Calculated properties

Q: What does a mean-field microkinetic model on RPBE//rev-vdW-DF2 (worse than guessing on published processes) give for Ir-on-Ir(111) thermal ALD with the Ir(C₂H₄)₂(acac) half-cycle followed by the (CH₃)₂NNH₂ half-cycle (doses: 10 Pa for 2 s then 100 Pa for 10 s, with 5 s purges, acac: acetylacetonate) (remark: this model missed its lab check; the model has no sink for the precursor's carbon, so any that stays limits growth; no growth of Ir; that may be false, as this functional puts deposition too far uphill)?
A: The net Ir loading per cycle at T = 300 °C is 0.00 atoms/nm² and the net Ir loading per cycle at T = 400 °C is 0.00 atoms/nm².